PET-MAD-S 1.6 (machine-learned potential) gives a (11-20)-oriented surface of Al2Ga2As3Sb [R3m, No. 160] (4.1 Å thick film) a surface energy σ of 0.6 J/m^2.

GGA-PBEsol gives a (110)-oriented surface of Li2AgCd intermetallic [F-43m, No. 216] (11.4 Å thick film) a surface energy σ of 0.8 J/m^2.

PBE+D3(BJ) gives a (001)-oriented surface of Na2CdSnS4 (sodium cadmium tin sulfide) [I-42m, No. 121] (6.6 Å thick film) (remark: doubtful: it includes the strain energy of another functional's geometry) a surface energy σ of 0.8 J/m^2.

r2SCAN+rVV10 predicts that a (11-20)-oriented surface of ZrWTi2C4 (zirconium tungsten titanium carbide) [R-3m, No. 166] (7.8 Å thick film) (remark: doubtful: it includes the strain energy of another functional's geometry) has a surface energy σ of 3.6 J/m^2.

GGA-PBEsol gives the (100) surface of K2S3 [Cmc21] (7.1 Å film) a surface energy σ of 0.3 J/m^2.

GGA-PBE predicts that a (110)-oriented surface of AlFe2Si (aluminum iron silicide) [Fm-3m, No. 225] (3.9 Å thick film) (remark: doubtful: it includes the strain energy of another functional's geometry) has a surface energy σ of 2.3 J/m^2.

MACE-MPA-0 (machine-learned potential) gives a (100)-oriented surface of NdRh2Si2 (neodymium rhodium silicide) [I4/mmm, No. 139] (4.1 Å thick film) a surface energy σ of 1.5 J/m^2.

GGA-PBEsol predicts that the (100) surface of K2PbPCl [Cmmm] (13.1 Å film) (remark: doubtful: it includes the strain energy of another functional's geometry) has a surface energy σ of 0.1 J/m^2.